Computed values

According to r2SCAN+D3(BJ), C13H10N4Te5 (space group C2) (under biaxial strain of -0.75% in the (010) plane) has a hole mass (harmonic mean over directions) of 1.246 m_e.
At the vdW-DF-cx level, C4H12CuN2O6 (space group C2/c) (remark: doubtful: it includes the strain energy of another functional's geometry) shows a formation energy of -0.64 eV per atom.
At the HSE06 level, As3 B4 Ga1 P1 Sb1 (space group P1) shows a longest distance from B to its first shell of neighbours of 2.281 Å.
At the r2SCAN+D3(BJ) level, C29H23OP (space group Cc) (under an applied pressure of 2 GPa) (remark: doubtful: the cell isn't fully relaxed) shows a calculated smallest direct gap of 3.672 eV.
According to r²SCAN, FeCo2PtNi4 (space group Pmmm) has a volume of 11.5 Å³ per atom.
According to SevenNet-0 (machine-learned potential), Mo3 V1 (space group Fm-3m) has a formation energy of -0.10 eV per atom.
At the PBEsol level, Ni2 Si3 Ti1 (space group R3m) (fixed VNi2Si3 cell) shows a calculated band gap of 0.00 eV.
According to r²SCAN, CdCuO2 (space group I-42d) has a volume of 13.7 Å³ per atom.